DFT results

A (110) slab of PdTe₂O₅ (C2/c, monoclinic) (terminated by Te (out of TeO₂) over O, 2 O (out of TeO₂) and Te, from the bulk band edges) was studied in r2SCAN+rVV10, where its electron affinity equals 3.51 eV.